compound, symmetry, case, method, remark, result
HfSi3C4, Amm2, -, PBEsol, -, "reciprocal of the direction-averaged inverse hole effective mass 1.422 m_0; Voigt–Reuss–Hill shear modulus 88.88 GPa; E_Hill 230.8 GPa; polycrystalline Poisson's ratio ν (Hill average) 0.298; speed of sound (longitudinal, polycrystalline) 7.485 km s⁻¹"
Ta4Nb4NiPd3, I4mm, P = 3 GPa, PBEsol, -, density of states within about 0.4 eV of the Fermi energy 0.765 states/eV per atom
La4NiAl3, Pmm2, -, WC, -, density of states within about 0.2 eV of the Fermi energy 1.085 states/eV per atom
BaPtPb3, I4mm, -, optB88-vdW, -, bulk modulus B_0 45 GPa
TaGeSe2, P-6m2, -, PET-MAD-S 1.6 (machine-learned potential), -, elastic stiffness constant C44 9.32 GPa; polycrystalline Poisson's ratio ν (Hill average) 0.330
Mg3Ga3Si2TaO14, P321, -, LDA, -, electron band mass 0.50 m_0
CuSiAsTe, R3m, -, r2SCAN, -, mass density 5.213 g/cm^3; average nearest-neighbour interatomic distance 2.420 angstrom; lattice constant a 4.037 angstrom; cell parameter along the c axis 19.91 angstrom; mean bond length between the Te site and its 4 nearest neighbours 2.494 angstrom
InGa2Al2As5, I-4m2, -3% strain applied along the [110] axis, PBEsol, -, cell volume per atom 23.5 Å^3/atom
HgIn4As4S, R3m, -, HSE06, -, calculated E_gap 0.32 eV
ZnIn3BiTe4, P1, -, r2SCAN, -, ΔE_f -0.40 eV atom⁻¹
PdMnO2, R-3m, lattice fixed to that of PdCoO2, PBEsol, doubtful; without LO-TO splitting, highest phonon wavenumber at q = 0 (without LO–TO splitting) 718 cm⁻¹
MoRh2Al, P4/mmm, -, PET-MAD-S 1.6 (machine-learned potential), -, lowest zone-centre optic mode frequency (negative when imaginary) 124.1 cm⁻¹